Calculated properties

r2SCAN meta-GGA gives vacancy-assisted Sc migration in IrAl in Pm-3m (on the Ir sublattice, in a pair with one Ir vacancy) a Bader charge of Sc in the lowest-energy configuration of 1.43 e, a μ(Sc) in the lowest-energy state of 0 μB, a defect relaxation volume in the ground state of 2.2 Å³, a d_min(Sc-Al) in the lowest-energy configuration of 2.70 angstrom and a d_min(Sc-Ir) in the lowest-energy configuration of 2.90 angstrom. HSE06 hybrid DFT gives a defect pair of substitutional vanadium on the Si site and substitutional Be on the Si site in 4H-SiC (4H polytype, charge -2, spin 1/2, on the hexagonal site of Si and the quasi-cubic site of Si, about Cs symmetry, nucleus: C with 3 Si at 1.85 to 1.88 Å and 1 V at 1.98 Å, 1.98 Å from the atom with the most spin, mean of 2 alike) an A(¹³C) principal value (smallest in magnitude) of -13.5 MHz, a principal ¹³C hyperfine coupling constant of intermediate magnitude of -16.6 MHz, a principal ¹³C hyperfine coupling constant of largest magnitude of -17.1 MHz and a core contribution to A_iso(¹³C) of 2.81 MHz. DD-RSH-CAM predicts that substitutional Ir on the Ga site in Ga3AlP4 in P-43m (chemically ordered alloy) (remark: a lower state may be missing) has an E_ZPL (electron capture, initial charge +1) of 1.62 eV, a d_FC (electron capture, initial charge state +1) of 0.25 eV, a mean phonon energy E_ph for capture of an electron by the +1 charge state of 29 meV, a lower bound on the HR factor for electron capture at charge +1 of 8.5, a classical barrier for electron capture by multiphonon emission at a center of charge +1 of 1.91 eV and a luminescence band maximum for radiative capture of an electron by the defect with charge +1 of 1.37 eV. CCSD(T)//ωB97X-D3(BJ) gives the appearance of Br⁺ from gaseous ReBr5 under electron impact (co-products: ReBr4 + 2 e⁻) (remark: not checked against measurements) a thermochemical reaction threshold ΔE(0 K) of 13.67 eV.